| Compound | System | Theory | Result |
|---|---|---|---|
| aqueous [Cd(C2H3O2)(H2O)6]⁺ | pentagonal bipyramidal, singlet, ligand bound by 1 carboxyl O; ligand, in any protonation state: acetate | B3LYP-D4/C-PCM with no outer waters | cadmium–carboxyl oxygen bond length 2.249 Å; shortest Cd–O(water) distance 2.331 Å; maximum Cd–O distance to coordinated water 2.540 Å |
| aqueous [Cd(C6H5O7)(H2O)5]⁻ | capped trigonal prismatic, singlet, ligand bound by 1 alcohol OH and 1 carboxyl O, protonated at coordinated alcohol O; ligand, in any protonation state: citrate | B3LYP-D4/C-PCM with no outer waters | cadmium–carboxyl oxygen bond length 2.294 Å; bond length from Cd to the ligand's alcohol OH 2.453 Å; shortest Cd–O(water) distance 2.385 Å; maximum Cd–O distance to coordinated water 2.456 Å |